WLiNa₃O₅ in P1̄, no. 2 was studied in HSE06, on the structure from r2SCAN, of the electrons alone, at long wavelengths, where its HSE06 birefringence equals 0.077 and its n (HSE06) equals 1.758. Within HSE06, on the structure from r2SCAN, of the electrons alone, at long wavelengths, Ca3GaN3 in P63/m is found to have a HSE06 birefringence of 0.276 and a n (HSE06) of 2.301.